Computed values

| crystal | space group | system | functional | remark | ²⁹Si isotropic hyperfine coupling constant [MHz] | anisotropic HF interaction constant b for ²⁹Si (defined by A∥ = a + 2b) [MHz] |
|---|---|---|---|---|---|---|
| diamond cubic elemental silicon | No. 227 | substitutional Zn dopant, charge 0, spin 1, about C3v symmetry, nucleus: Si with 1 Zn at 2.34 Å and 3 Si at 2.34 Å, 2.34 Å from the atom with the most spin | PBEsol on HSE06 geometries | the ground state is unsure; sensitive to the k-mesh; rough, as it's sensitive to the k-mesh; the isotropic part lacks core polarization | 5.59 | 0.69 |
| beta-trisilicon tetranitride | - | substitutional Fe on the Si site, charge -1, spin 5/2, about Cs symmetry, nucleus: Si with 4 N at 1.68 to 1.75 Å, 3.05 Å from the atom with the most spin, mean of 2 alike | DD-PBE0 on HSE06 geometries | the isotropic part lacks core polarization | -3.11 | -0.58 |
| alpha-quartz SiO2 | P3221 | vanadium (V, which isn't a vacancy) on Si's site, charge -1, spin 1, about C2 symmetry, nucleus: Si with 4 O at 1.58 to 1.63 Å, 3.16 Å from the atom with the most spin, mean of 2 alike, the lower in isotropic coupling's size of 2 such | DFT-HSE06 | the isotropic part lacks core polarization | -5.74 | -0.74 |
| 4H-SiC | P63mc | B on Si's site next to a vacancy of C, 4H polytype, charge 0, spin 1/2, on the hexagonal site of C and the quasi-cubic site of Si, about Cs symmetry, nucleus: Si with 4 C at 1.88 Å, 3.04 Å from the atom with the most spin | PBEsol on HSE06 geometries | the isotropic part lacks core polarization | -22.1 | -1.93 |